Relaxed structures from a DFT study of Se on Ge's site at the perfect screw dislocation in Ge (Fd-3m)

They can include metastable forms and reference structures, such as a clean host or a free molecule. Learned potentials proposed many of the starting structures, and made any amorphous part.

The defect in the dipole's cell (Ge575Se, charge -1, net moment 0.9 μB), relaxed in r2SCAN:
576
Lattice="21.2816 -19.7002 2.0054 20.7081 19.7002 -2.014 0 0 16.0607" pbc="T T T"
Ge 30.167 10.258 -0.983
Ge 27.834 9.48 -0.752
Ge 13.864 6.902 -0.658
Ge 13.87 9.361 -0.725
Ge 16.187 10.202 -0.583
Ge 23.173 10.287 -0.555
Ge 16.188 12.662 -0.558
Ge 25.486 13.593 -0.599
Ge 18.552 6.136 -0.482
Ge 25.52 6.196 -0.539
Ge 20.865 6.982 -0.466
Ge 20.856 9.442 -0.516
Ge 23.167 12.748 -0.512
Ge 18.502 13.504 -0.477
Ge 23.224 2.891 -0.299
Ge 18.585 3.678 -0.331
Ge 18.48 15.962 -0.348
Ge 20.785 16.82 -0.321
Ge 20.723 19.276 -0.073
Ge 16.448 0.378 -0.025
Ge 40.822 0.399 -0.02
Ge 14.192 -0.48 0.064
Ge 5.84 0.478 0.082
Ge 36.276 3.645 0.245
Ge 25.758 -3.658 0.412
Ge 14.117 -2.942 0.383
Ge 30.107 0.557 0.368
Se 34.027 2.55 0.365
Ge 5.712 2.925 0.361
Ge 28.077 -2.808 0.561
Ge 8.044 3.672 0.614
Ge 11.837 -3.874 0.67
Ge 8.046 6.152 0.725
Ge 11.823 -6.294 0.754
Ge 30.457 -6.967 0.869
Ge 31.346 6.995 0.961
Ge 10.357 9.421 1.005
Ge 31.344 9.449 0.977
Ge 9.468 -6.982 1.092
Ge 10.361 6.955 1.084
Ge 32.772 -6.165 1.22
Ge 12.693 10.195 1.233
Ge 32.767 -3.684 1.325
Ge 28.988 6.283 1.259
Ge 26.673 10.294 1.305
Ge 7.066 -2.771 1.439
Ge 12.754 2.793 1.404
Ge 28.934 3.865 1.401
Ge 15.05 6.104 1.4
Ge 17.363 9.398 1.441
Ge 24.348 9.472 1.436
Ge 26.673 12.761 1.356
Ge 15.009 13.487 1.431
Ge 17.37 6.939 1.498
Ge 24.352 7.013 1.477
Ge 19.679 10.242 1.49
Ge 19.671 12.7 1.526
Ge 21.984 13.546 1.519
Ge 4.753 -3.639 1.564
Ge 35.102 -2.945 1.555
Ge 26.669 2.922 1.629
Ge 15.07 3.642 1.562
Ge 22.039 6.167 1.551
Ge 10.76 -0.567 1.677
Ge 19.759 2.855 1.712
Ge 22.062 3.707 1.696
Ge 21.954 16.003 1.656
Ge 34.988 -0.491 1.852
Ge 37.307 0.366 1.948
Ge 26.638 0.459 1.929
Ge 17.542 -0.455 2.044
Ge 24.38 -0.4 2.006
Ge 2.296 0.439 1.976
Ge 12.976 0.37 1.98
Ge 19.843 0.401 1.991
Ge 6.977 -0.337 2.111
Ge 20.05 -16.846 2.249
Ge 22.352 -15.985 2.279
Ge 22.237 -3.701 2.306
Ge 17.595 -2.912 2.282
Ge 37.241 2.813 2.321
Ge 22.322 -13.527 2.424
Ge 19.952 -7.005 2.44
Ge 15.289 -3.758 2.391
Ge 24.542 -2.846 2.351
Ge 4.544 3.743 2.375
Ge 17.652 -12.78 2.473
Ge 24.636 -12.683 2.504
Ge 17.641 -10.312 2.529
Ge 24.632 -10.223 2.54
Ge 19.961 -9.467 2.48
Ge 15.3 -6.214 2.53
Ge 22.267 -6.159 2.45
Ge 15.31 -13.596 2.565
Ge 26.954 -6.919 2.62
Ge 10.627 -2.892 2.617
Ge 32.307 3.771 2.61
Ge 12.975 -9.494 2.745
Ge 26.949 -9.377 2.681
Ge 12.986 -7.044 2.748
Ge 29.305 -3.645 2.696
Ge 9.202 3.012 2.746
Ge 29.291 -6.119 2.815
Ge 32.467 6.175 2.943
Ge 9.106 0.602 3.042
Ge 30.077 0.66 3.01
Ge 30.164 10.282 3.048
Ge 33.977 -7.05 3.227
Ge 8.296 -6.124 3.172
Ge 11.547 6.113 3.162
Ge 8.316 -3.651 3.287
Ge 11.552 3.643 3.315
Ge 27.831 7.034 3.323
Ge 13.863 9.398 3.295
Ge 27.835 9.492 3.299
Ge 31.612 -2.878 3.354
Ge 30.097 3.075 3.379
Ge 13.871 6.931 3.364
Ge 16.189 10.213 3.429
Ge 25.484 13.579 3.403
Ge 18.546 6.125 3.53
Ge 25.513 6.205 3.487
Ge 20.86 6.973 3.546
Ge 20.854 9.433 3.496
Ge 23.171 10.277 3.458
Ge 16.181 12.673 3.45
Ge 23.167 12.737 3.499
Ge 18.496 13.515 3.537
Ge 36.28 -3.752 3.567
Ge 3.549 -2.837 3.631
Ge 16.264 2.817 3.629
Ge 25.512 3.747 3.631
Ge 38.589 -2.913 3.676
Ge 23.217 2.892 3.734
Ge 18.576 3.666 3.681
Ge 18.474 15.975 3.667
Ge 20.78 16.824 3.696
Ge 38.537 -0.455 3.909
Ge 27.958 -0.331 3.89
Ge 3.385 -0.393 3.974
Ge 21.004 -0.424 4.03
Ge 16.309 0.369 3.997
Ge 23.286 0.437 4.002
Ge 33.933 0.435 3.955
Ge 40.838 0.4 3.968
Ge 20.7 19.278 3.966
Ge 13.991 -0.496 4.114
Ge 5.642 0.463 4.061
Ge 23.524 -16.808 4.26
Ge 18.854 -16.031 4.286
Ge 18.763 -3.734 4.306
Ge 21.068 -2.879 4.282
Ge 31.745 -0.555 4.304
Ge 21.148 -12.723 4.443
Ge 18.786 -6.193 4.441
Ge 25.742 -3.639 4.426
Ge 14.116 -2.942 4.398
Ge 5.713 2.925 4.376
Ge 35.998 3.648 4.377
Ge 18.831 -13.572 4.458
Ge 25.807 -13.501 4.514
Ge 21.138 -10.262 4.49
Ge 23.457 -9.418 4.532
Ge 16.472 -7.034 4.523
Ge 23.451 -6.955 4.484
Ge 28.055 -2.768 4.549
Ge 33.636 2.883 4.453
Ge 16.469 -9.494 4.553
Ge 25.77 -6.107 4.581
Ge 11.783 -3.686 4.648
Ge 14.112 -12.797 4.651
Ge 28.128 -12.684 4.689
Ge 14.152 -10.339 4.696
Ge 28.128 -10.227 4.704
Ge 7.99 3.861 4.669
Ge 11.778 -6.164 4.757
Ge 8.001 6.281 4.756
Ge 30.463 -6.983 4.888
Ge 30.456 -9.443 4.961
Ge 31.31 7.034 4.975
Ge 10.362 9.429 5.021
Ge 31.329 9.478 5.021
Ge 9.46 -6.956 5.124
Ge 10.357 6.969 5.092
Ge 32.817 -6.289 5.219
Ge 32.825 -3.867 5.293
Ge 29.009 6.179 5.298
Ge 12.691 10.211 5.277
Ge 26.651 10.324 5.324
Ge 7.078 -2.813 5.422
Ge 15.05 6.088 5.413
Ge 17.366 9.392 5.449
Ge 26.655 12.778 5.38
Ge 15.013 13.487 5.449
Ge 12.768 2.755 5.45
Ge 28.933 3.703 5.454
Ge 17.37 6.931 5.511
Ge 24.341 7.016 5.498
Ge 24.339 9.475 5.456
Ge 19.683 10.239 5.502
Ge 19.677 12.699 5.532
Ge 21.993 13.548 5.529
Ge 4.76 -3.661 5.564
Ge 35.101 -2.919 5.566
Ge 15.082 3.621 5.582
Ge 22.029 6.171 5.568
Ge 9.078 0.554 5.684
Ge 19.748 2.856 5.729
Ge 26.637 2.929 5.67
Ge 22.049 3.713 5.717
Ge 21.969 16.008 5.662
Ge 35.172 -0.447 5.855
Ge 26.812 0.48 5.915
Ge 17.536 -0.458 6.009
Ge 6.863 -0.385 5.975
Ge 24.502 -0.391 6.02
Ge 2.292 0.435 6.041
Ge 19.819 0.401 5.981
Ge 37.437 0.379 5.971
Ge 12.864 0.326 6.146
Ge 20.039 -16.847 6.257
Ge 22.346 -15.995 6.286
Ge 22.243 -3.691 6.326
Ge 17.587 -2.913 6.288
Ge 37.248 2.823 6.298
Ge 22.325 -13.536 6.437
Ge 15.284 -3.763 6.41
Ge 24.553 -2.838 6.378
Ge 4.54 3.741 6.383
Ge 17.65 -12.756 6.489
Ge 24.64 -12.691 6.519
Ge 17.646 -10.297 6.543
Ge 19.964 -9.455 6.498
Ge 19.957 -6.996 6.459
Ge 15.299 -6.219 6.537
Ge 22.273 -6.15 6.468
Ge 15.332 -13.595 6.592
Ge 24.63 -10.232 6.554
Ge 26.948 -6.95 6.627
Ge 9.205 2.881 6.612
Ge 12.967 -9.492 6.729
Ge 26.956 -9.416 6.688
Ge 12.977 -7.033 6.713
Ge 29.268 -3.659 6.677
Ge 32.485 3.641 6.683
Ge 29.272 -6.129 6.821
Ge 10.63 -3.018 6.781
Ge 31.718 -0.608 6.939
Ge 32.506 6.116 6.864
Ge 10.73 -0.609 7.065
Ge 30.152 10.29 7.077
Ge 8.275 -6.117 7.203
Ge 31.619 -3.02 7.222
Ge 11.527 6.106 7.169
Ge 33.974 -7.032 7.289
Ge 8.278 -3.65 7.339
Ge 11.512 3.635 7.296
Ge 27.815 7.05 7.298
Ge 13.871 9.36 7.301
Ge 27.823 9.499 7.291
Ge 30.18 2.898 7.415
Ge 13.865 6.902 7.371
Ge 16.19 10.197 7.437
Ge 25.485 13.594 7.435
Ge 25.508 6.204 7.501
Ge 20.856 9.442 7.517
Ge 23.172 10.287 7.479
Ge 16.194 12.653 7.452
Ge 23.166 12.748 7.521
Ge 18.505 13.502 7.546
Ge 36.279 -3.754 7.564
Ge 3.573 -2.842 7.634
Ge 18.553 6.136 7.55
Ge 20.867 6.982 7.569
Ge 38.585 -2.912 7.698
Ge 16.283 2.826 7.659
Ge 18.588 3.679 7.707
Ge 25.496 3.748 7.669
Ge 18.488 15.96 7.668
Ge 20.792 16.818 7.701
Ge 33.856 0.333 7.829
Ge 23.203 2.893 7.753
Ge 20.736 19.273 7.942
Ge 38.536 -0.458 7.964
Ge 3.531 -0.393 7.991
Ge 20.977 -0.424 8.023
Ge 27.845 -0.384 8.037
Ge 16.451 0.378 8.008
Ge 23.275 0.435 7.974
Ge 40.818 0.403 8.006
Ge 14.194 -0.478 8.096
Ge 5.846 0.474 8.108
Ge 23.515 -16.807 8.279
Ge 18.852 -16.022 8.294
Ge 18.755 -3.728 8.318
Ge 21.06 -2.877 8.295
Ge 30.061 0.562 8.317
Ge 25.749 -3.661 8.442
Ge 14.119 -2.94 8.414
Ge 5.718 2.922 8.385
Ge 36.063 3.623 8.383
Ge 18.836 -13.565 8.462
Ge 25.809 -13.501 8.537
Ge 21.15 -12.721 8.453
Ge 21.14 -10.263 8.501
Ge 23.457 -9.42 8.546
Ge 16.464 -7.034 8.54
Ge 23.45 -6.961 8.499
Ge 18.779 -6.188 8.456
Ge 33.745 2.761 8.529
Ge 14.133 -12.776 8.644
Ge 16.468 -9.493 8.569
Ge 25.77 -6.124 8.592
Ge 28.066 -2.812 8.588
Ge 8.048 3.671 8.641
Ge 14.139 -10.308 8.71
Ge 28.124 -10.211 8.749
Ge 11.839 -3.872 8.703
Ge 28.122 -12.664 8.755
Ge 11.823 -6.291 8.787
Ge 8.046 6.15 8.755
Ge 30.459 -6.972 8.896
Ge 30.461 -9.438 8.978
Ge 31.348 6.967 8.953
Ge 10.357 9.418 9.034
Ge 31.354 9.431 9.009
Ge 9.463 -6.959 9.144
Ge 10.361 6.952 9.114
Ge 32.775 -6.173 9.249
Ge 32.778 -3.695 9.346
Ge 28.991 6.284 9.281
Ge 12.694 10.189 9.263
Ge 26.669 10.299 9.348
Ge 12.752 2.794 9.435
Ge 28.994 3.865 9.382
Ge 15.049 6.105 9.431
Ge 26.67 12.766 9.395
Ge 15.023 13.452 9.447
Ge 7.067 -2.773 9.474
Ge 17.368 6.941 9.528
Ge 24.353 7.016 9.52
Ge 17.361 9.4 9.469
Ge 24.345 9.476 9.475
Ge 19.676 10.243 9.52
Ge 21.981 13.547 9.55
Ge 4.753 -3.638 9.597
Ge 35.115 -2.953 9.582
Ge 15.068 3.643 9.593
Ge 22.039 6.169 9.59
Ge 19.669 12.701 9.554
Ge 10.76 -0.566 9.709
Ge 26.712 2.926 9.653
Ge 22.062 3.709 9.748
Ge 21.953 16.004 9.685
Ge 35.002 -0.506 9.839
Ge 19.759 2.856 9.756
Ge 24.377 -0.396 10.039
Ge 2.306 0.438 9.998
Ge 12.976 0.37 10.011
Ge 19.843 0.402 10.028
Ge 37.316 0.367 9.976
Ge 26.634 0.461 9.959
Ge 17.542 -0.455 10.078
Ge 6.977 -0.338 10.143
Ge 20.039 -16.841 10.263
Ge 22.345 -15.984 10.3
Ge 22.236 -3.699 10.337
Ge 17.595 -2.912 10.314
Ge 37.275 2.819 10.319
Ge 15.288 -3.759 10.423
Ge 24.541 -2.843 10.382
Ge 4.551 3.744 10.396
Ge 22.321 -13.526 10.451
Ge 17.652 -12.767 10.498
Ge 24.635 -12.684 10.533
Ge 19.963 -9.462 10.51
Ge 19.954 -7.002 10.47
Ge 22.268 -6.156 10.481
Ge 15.331 -13.61 10.59
Ge 17.645 -10.306 10.557
Ge 24.632 -10.224 10.569
Ge 26.954 -6.921 10.648
Ge 15.3 -6.216 10.56
Ge 10.626 -2.891 10.65
Ge 26.948 -9.379 10.71
Ge 29.307 -3.655 10.719
Ge 32.556 3.628 10.707
Ge 12.98 -9.498 10.773
Ge 12.986 -7.047 10.779
Ge 29.292 -6.126 10.842
Ge 9.2 3.012 10.777
Ge 32.547 6.098 10.877
Ge 30.094 0.604 10.957
Ge 9.104 0.602 11.074
Ge 30.182 10.248 11.085
Ge 8.294 -6.118 11.22
Ge 11.546 6.112 11.193
Ge 33.98 -7.059 11.254
Ge 8.314 -3.645 11.331
Ge 30.211 3.007 11.302
Ge 11.549 3.643 11.346
Ge 13.862 9.396 11.327
Ge 27.844 9.479 11.331
Ge 31.621 -2.904 11.375
Ge 13.869 6.93 11.395
Ge 27.851 7.018 11.359
Ge 25.479 13.583 11.439
Ge 25.529 6.2 11.522
Ge 20.849 9.436 11.529
Ge 16.188 10.209 11.461
Ge 23.165 10.281 11.492
Ge 16.183 12.666 11.483
Ge 23.162 12.741 11.532
Ge 36.31 -3.802 11.561
Ge 18.542 6.129 11.563
Ge 20.857 6.977 11.58
Ge 18.496 13.511 11.569
Ge 38.605 -2.928 11.696
Ge 3.547 -2.836 11.662
Ge 16.258 2.817 11.662
Ge 18.567 3.669 11.716
Ge 25.57 3.743 11.67
Ge 18.476 15.97 11.698
Ge 20.78 16.823 11.727
Ge 23.256 2.894 11.772
Ge 38.575 -0.469 11.908
Ge 27.972 -0.339 11.904
Ge 3.385 -0.391 12.003
Ge 33.986 0.333 11.968
Ge 16.307 0.369 12.029
Ge 23.297 0.439 12.041
Ge 40.867 0.395 11.985
Ge 20.704 19.277 11.997
Ge 13.989 -0.497 12.145
Ge 21.011 -0.421 12.065
Ge 5.641 0.464 12.092
Ge 23.534 -16.808 12.274
Ge 18.876 -16.029 12.311
Ge 18.766 -3.732 12.337
Ge 21.072 -2.876 12.315
Ge 31.758 -0.576 12.295
Ge 14.115 -2.944 12.429
Ge 5.711 2.926 12.405
Ge 36.098 3.643 12.387
Ge 18.836 -13.569 12.478
Ge 25.808 -13.5 12.542
Ge 21.151 -12.72 12.471
Ge 21.141 -10.259 12.518
Ge 23.454 -6.953 12.513
Ge 18.789 -6.191 12.472
Ge 25.746 -3.638 12.453
Ge 16.478 -9.492 12.583
Ge 23.46 -9.415 12.562
Ge 16.475 -7.032 12.554
Ge 25.774 -6.105 12.61
Ge 28.063 -2.772 12.572
Ge 33.808 2.749 12.576
Ge 14.162 -12.79 12.653
Ge 28.129 -12.685 12.718
Ge 14.162 -10.334 12.728
Ge 28.128 -10.228 12.733
Ge 11.781 -3.689 12.679
Ge 7.988 3.861 12.699
Ge 11.779 -6.168 12.787
Ge 8 6.281 12.786
Ge 30.463 -6.988 12.917
Ge 30.456 -9.447 12.991
Ge 31.381 6.905 12.989
Ge 31.366 9.389 13.033
Ge 10.355 6.969 13.124
Ge 10.361 9.429 13.053
Ge 9.468 -6.978 13.159
Ge 32.818 -6.303 13.249
Ge 32.831 -3.884 13.32
Ge 29.051 6.144 13.32
Ge 12.69 10.209 13.31
Ge 15.047 6.088 13.444
Ge 26.656 10.316 13.352
Ge 26.656 12.772 13.408
Ge 7.071 -2.806 13.456
Ge 12.762 2.755 13.482
Ge 29.108 3.666 13.479
Ge 17.366 6.935 13.545
Ge 24.346 7.013 13.526
Ge 17.361 9.397 13.487
Ge 24.341 9.473 13.484
Ge 19.679 10.241 13.535
Ge 15.016 13.471 13.49
Ge 4.755 -3.657 13.599
Ge 35.144 -3.028 13.567
Ge 15.075 3.621 13.613
Ge 22.032 6.171 13.597
Ge 19.673 12.702 13.568
Ge 21.988 13.551 13.563
Ge 9.074 0.555 13.717
Ge 26.752 2.923 13.691
Ge 22.056 3.713 13.739
Ge 21.963 16.011 13.698
Ge 35.276 -0.592 13.79
Ge 19.752 2.857 13.754
Ge 26.855 0.473 13.949
Ge 17.536 -0.459 14.04
Ge 6.857 -0.38 14.01
Ge 37.496 0.34 13.976
Ge 19.819 0.401 14.012
Ge 24.529 -0.386 14.052
Ge 2.294 0.437 14.073
Ge 12.861 0.326 14.176
Ge 20.087 -16.85 14.26
Ge 22.379 -15.991 14.305
Ge 17.587 -2.914 14.319
Ge 37.38 2.796 14.25
Ge 15.283 -3.766 14.441
Ge 22.251 -3.687 14.356
Ge 24.564 -2.834 14.408
Ge 4.542 3.743 14.416
Ge 22.331 -13.532 14.464
Ge 17.663 -12.756 14.515
Ge 24.644 -12.687 14.548
Ge 19.969 -9.453 14.528
Ge 19.962 -6.994 14.489
Ge 22.278 -6.147 14.498
Ge 15.346 -13.597 14.616
Ge 17.652 -10.296 14.574
Ge 24.634 -10.228 14.584
Ge 15.3 -6.224 14.568
Ge 9.2 2.882 14.645
Ge 26.96 -9.411 14.719
Ge 12.976 -7.038 14.743
Ge 26.953 -6.944 14.657
Ge 29.279 -3.651 14.705
Ge 32.546 3.572 14.735
Ge 12.976 -9.499 14.757
Ge 10.628 -3.019 14.81
Ge 29.279 -6.123 14.85
Ge 31.71 -0.585 14.934
Ge 32.557 6.08 14.968
Ge 10.728 -0.609 15.095
Ge 8.275 -6.122 15.227
Ge 31.637 -3.008 15.246
Ge 11.526 6.107 15.2
Ge 33.972 -7.034 15.325
Ge 11.508 3.635 15.329
Ge 27.834 7.029 15.318
Ge 8.276 -3.653 15.365
Ge 36.285 -3.775 15.612
Ge 30.238 2.89 15.575
Ge 38.587 -2.923 15.734
Ge 3.567 -2.839 15.669
Ge 33.978 0.112 15.727
Ge 16.281 2.825 15.685
Ge 25.529 3.739 15.669
Ge 38.543 -0.469 16.005
Ge 3.524 -0.39 16.028
Ge 20.983 -0.423 16.049
Ge 23.285 0.434 16
Ge 27.885 -0.377 16.081
Ge 23.519 -16.806 16.312
Ge 18.944 -16.019 16.304
Ge 18.758 -3.727 16.348
Ge 21.064 -2.877 16.324
Ge 18.846 -13.565 16.491
Ge 21.159 -12.718 16.484
Ge 21.145 -10.26 16.532
Ge 23.454 -6.958 16.529
Ge 18.781 -6.188 16.486
Ge 25.81 -13.499 16.568
Ge 16.474 -9.492 16.6
Ge 23.461 -9.417 16.576
Ge 16.467 -7.033 16.572
Ge 25.774 -6.12 16.623
Ge 14.151 -12.766 16.665
Ge 14.144 -10.298 16.745
Ge 28.123 -12.662 16.786
Ge 28.124 -10.208 16.781
Ge 30.46 -9.434 17.009
